{"formula": "orthorhombic Ni3Pa2Pr", "sg": "Cmcm", "xc": "r2SCAN", "remark": "4f moments left out", "net spin moment [μ_B/atom]": 0.00}
{"formula": "triclinic Ba6F34Mg11", "sg": "P-1", "xc": "r2SCAN", "net spin moment [μ_B/atom]": 0.00}
{"formula": "pyrochlore Bi2Sn2O7", "sg": "Fd-3m", "xc": "r2SCAN", "net spin moment [μ_B/atom]": 0.00}
{"formula": "Mg5Ag2Sb4", "sg": "Cmm2", "xc": "r2SCAN", "net spin moment [μ_B/atom]": 0.00}
{"formula": "monoclinic As2O7Si2", "sg": "C2", "xc": "r2SCAN", "net spin moment [μ_B/atom]": 0.00}
{"formula": "CrTiN2", "sg": "R-3m", "xc": "r2SCAN", "net spin moment [μ_B/atom]": 0.51}
{"formula": "orthorhombic CsFe4Te4", "sg": "Imm2", "xc": "r2SCAN", "net spin moment [μ_B/atom]": 0.00}
{"formula": "trigonal Al4BGe2S4Si", "sg": "P3m1", "xc": "r2SCAN", "net spin moment [μ_B/atom]": 0.00}
{"formula": "TlTiSe2", "sg": "P63/mmc", "xc": "PBEsol", "net spin moment [μ_B/atom]": 0.00}
{"formula": "rhombohedral S6TaTi3", "sg": "R-3", "xc": "r2SCAN", "net spin moment [μ_B/atom]": 0.00}
{"formula": "rhombohedral BBe2C6Ti6", "sg": "R-3m", "xc": "PBEsol", "net spin moment [μ_B/atom]": 0.00}
{"formula": "Cr3S4-type tricobalt tetraselenide", "xc": "LDA", "net spin moment [μ_B/atom]": 0.00}